monoclinic scandium gallium aluminum oxide (ScGaAl2O6) (space group Cm, monoclinic), m/n superlattice, m = 1, n = 1 / PBEsol / effective mass of electrons 0.43 m_e
tetragonal GaBIn2P4 (space group P-4m2, tetragonal), m/n superlattice, m = 1, n = 1 / PBE (remark: doubtful) / effective mass of electrons 0.26 m_e
monoclinic OsAsP (space group P2/m, monoclinic), m/n superlattice, m = 1, n = 1 / LDA / effective mass of electrons 0.79 m_e
monoclinic yttrium niobate (space group P2/c, monoclinic) / PBEsol / effective mass of electrons 1.78 m_e
TiPtSi (space group F-43m) / LDA / effective mass of electrons 0.52 m_e
In2GaAlO6 (space group R3) / PBE / effective mass of electrons 0.22 m_e
monoclinic ordered Sn0.25Ge0.25Si0.5O2 (space group Pm, monoclinic), m/n superlattice, m = 2, n = 2 / PBEsol / effective mass of electrons 0.33 m_e
CsRbO2 (space group Pmmn), 3 + 3 superlattice / PBE / effective mass of electrons 0.62 m_e
hexagonal PbSiC2 (space group P63mc, hexagonal) / PBE / effective mass of electrons 0.30 m_e
K4Cl2IBr (space group P2/m), 3 + 3 superlattice / PBE / effective mass of electrons 0.41 m_e
monoclinic Al3Ga3P4As2 (space group Cm, monoclinic), m/n superlattice, m = 1, n = 1 / PBEsol (remark: doubtful) / effective mass of electrons 0.12 m_e
trigonal ordered Rb0.25Na0.25Li0.5Se (space group P-3m1, trigonal), m/n superlattice, m = 2, n = 2 / PBEsol / effective mass of electrons 0.53 m_e